Calculated properties

SrPo (Fm-3m); r2SCAN; mean electronic relative permittivity: 6.104; long-wavelength refractive index (mean over directions): 2.471; birefringence (extraordinary less ordinary index): 0.000
ilmenite-type ZnGeO3 (R-3), platinum dopant on a zinc site (PtZn), on 1 of 8 sublattice sites; LDA; net spin moment of the cell: 2 μB; largest spin moment on one atom: 1.265 μB
Hf2ZrTiN2(010) (Amm2), 3.7 Å thin film; MS-PBEl; density of states within about 0.2 eV of the Fermi level: 0.857 states/eV per atom
ordered In0.875Al0.125As (R3m), neutral arsenic-site vacancy (VAs) (site 4 of 8), 48-atom simulation cell, with respect to the elemental phases; SevenNet-0+D3(BJ) (machine-learned potential); formation energy: 1.29 eV